Computed values

| compound | symmetry | case | method | remark | energy of formation [eV] |
|---|---|---|---|---|---|
| Pd3In | P63/mmc | neutral antisite In on the Pd sublattice, 24-atom cell, Pd-rich | rev-vdW-DF2 | doubtful: it includes the strain energy of another functional's geometry | 0.93 |
| ordered GaAs0.875Sb0.125 | Pm | neutral Ga monovacancy (site 2 of 8), 32-atom cell, from the pure elements | r2SCAN | - | 3.21 |
| SrY3In4 | P4/mmm | neutral Sr monovacancy, 32-atom cell, from the pure elements | r2SCAN | - | 1.41 |
| LaPtAs | P63/mmc | neutral La monovacancy, 24-atom cell, from the pure elements | MACE-MPA-0 (machine-learned potential) | - | 4.54 |
| Ca2ZrPd9 | P4/mmm | neutral Pd interstitial, 24-atom cell, from the pure elements | OFR2 | doubtful: it includes the strain energy of another functional's geometry | 1.50 |
| VSnS3Te | P3m1 | neutral S monovacancy (site 1 of 3), 24-atom cell, from the pure elements | r2SCAN+D3(BJ) | doubtful: the cell, or its vacuum, may be too small for this result | 2.88 |
| Hf2Ta2C3N | Pmmm | neutral N-on-C antisite (next to 2 Hf and 4 Ta), 32-atom cell, from the pure elements | r2SCAN | - | -0.61 |
| Zr5Pb3 | P63/mcm | neutral antisite Pb on the Zr sublattice (5-fold site), 32-atom cell, Pb-rich | HSE06 | doubtful: it includes the strain energy of another functional's geometry | 1.45 |
| Hf3FeCo2 | P-3m1 | neutral Fe-on-Hf antisite (next to 7 Co and 1 Fe), 36-atom cell, from the pure elements | r2SCAN+rVV10 | doubtful: it includes the strain energy of another functional's geometry | 1.27 |
| CsCaSbCl6 | P312 | neutral Cl monovacancy, 27-atom cell, from the pure elements | r2SCAN | - | 2.96 |
| hexagonal LaH3O3 | P63/m | neutral Li interstitial, 28-atom cell, from the pure elements | r2SCAN+D4 | doubtful: it includes the strain energy of another functional's geometry | 0.61 |
| W2TiMoS8 | Pmm2 | neutral S monovacancy (next to 1 Mo and 2 W), 24-atom cell, from the pure elements | r2SCAN+SOC | doubtful: it includes the strain energy of another functional's geometry | 3.35 |
| La3Ga3Al | P-1 | neutral Ga vacancy (next to 2 Ga), 28-atom cell, from the pure elements | PBEsol | - | 2.19 |
| KAg3CdC6N6 | P312 | neutral C monovacancy, 34-atom cell, from the pure elements | HSE06 | - | 3.35 |
| Heusler ScCu2Al | - | neutral antisite Cu on the Al sublattice, 32-atom cell, from the pure elements | WC | doubtful: it includes the strain energy of another functional's geometry | 1.34 |
| CoAgCu6 | P4/mmm | neutral antisite Co on the Cu sublattice (next to 4 Co and 8 Cu), 32-atom cell, from the pure elements | PET-OMat-S (machine-learned potential) | - | 0.10 |
| ordered AlAs0.5Sb0.5 | Pmm2 | neutral antisite Al on the As sublattice (site 2 of 2), 48-atom cell, from the pure elements | LDA | doubtful: it includes the strain energy of another functional's geometry | 3.06 |
| Sr5Ga2Sn | Fmmm | neutral Ga vacancy, 32-atom cell, from the pure elements | PBEsol | - | 1.23 |
| alpha-BaZrP2O8 | C2/m | neutral O interstitial, 36-atom cell, from the pure elements | AM05 | - | 1.51 |
| Mg5LaAg4 | P4/mmm | neutral Ag monovacancy (site 2 of 2), 40-atom cell, from the pure elements | r2SCAN | - | 0.81 |
| In2GaPSb2 | I-4m2 | neutral Ga monovacancy, 30-atom cell, from the pure elements | PBEsol | - | 2.14 |
| ordered Hf0.25Zr0.25Ti0.5N | P4/mmm | neutral N monovacancy (next to 4 Hf and 2 Ti), 32-atom cell, from the pure elements | r2SCAN+SOC | - | 3.72 |
| K3MnH5 | I4/mcm | neutral K monovacancy (10-fold site), 36-atom cell, from the pure elements | PBEsol | not the ground state | 2.16 |
| plutonium disilicide | P6/mmm | neutral Pu monovacancy, 36-atom cell, Pu-rich | PBEsol | not the ground state | 3.74 |
| In6P2As3Sb | P1 | neutral In monovacancy (site 3 of 6), 24-atom cell, from the pure elements | MS1 | doubtful: it includes the strain energy of another functional's geometry | 2.21 |
| Ti6Ga2O | Fm-3m | neutral O monovacancy, 36-atom cell, from the pure elements | PBEsol | - | 5.91 |
| La6AsP2Te3 | P-1 | neutral Te monovacancy (site 1 of 2), 36-atom cell, from the pure elements | r2SCAN+SOC | doubtful: it includes the strain energy of another functional's geometry | 4.39 |
| Nb3Mo3PtAl | R3 | neutral Pt monovacancy, 32-atom cell, from the pure elements | PBEsol | - | 4.37 |
| Ti3CuGa3 | C2/m | neutral Ti-on-Ga antisite (next to 1 Cu, 3 Ga and 7 Ti), 42-atom cell, from the pure elements | HSE06 | doubtful: it includes the strain energy of another functional's geometry | 1.60 |
| YFe2O4 | C2/m | neutral native Fe interstitial, 28-atom cell, from the pure elements | r2SCAN | - | 2.29 |
| YbNi2Ge2 | I4/mmm | neutral B interstitial, 25-atom cell, from the pure elements | PET-OMat-S (machine-learned potential) | - | 1.65 |
| ordered Cd0.875Zn0.125S | Imm2 | neutral Cd monovacancy (site 3 of 4), 32-atom cell, from the pure elements | r2SCAN+SOC | doubtful: it includes the strain energy of another functional's geometry | 3.22 |